First-principles data

InGaZnO4 in the amorphous phase, O atom (bonded to 1 In, 2 Ga and 1 Zn; 3.41 Å from the defect) at interstitial H (charge -1; as a hydroxyl; nearest metals Zn at 2.5 Å, Zn at 2.6 Å, In at 2.6 Å, In at 2.8 Å and Ga at 2.9 Å); r2SCAN meta-GGA (remark: such values missed their lab check; a learned potential made the glass; metals trap two of the electrons, and in HSE06 such forms are almost never as stable as charge +1; includes a lasting rearrangement of the glass); ¹⁷O QCC (C_Q) 2.29 MHz; EFG asymmetry parameter η 0.42